compound  symmetry  system  functional  remark  energy of substitution [eV]
La2NiZn3  Pmm2  Cd substituting for Zn (next to 1 Ni and 2 Zn), 1 in 12  r²SCAN+SOC  -  0.07
Nb4Mo3Ru7  P2/m  W substituting for Mo (8-fold site), 1 in 6  r²SCAN+SOC  -  -0.17
molybdenum dinitride (MoN2)  P-6m2, #187  Se-on-N substitution, site fraction 1/36  SevenNet-0 (machine-learned potential)  -  3.29
Ir2Te4Zn  I4_1/amd, #141  Ga-on-Zn substitution, site fraction 1/4  r²SCAN+SOC  doubtful: it includes the strain energy of another functional's geometry  0.71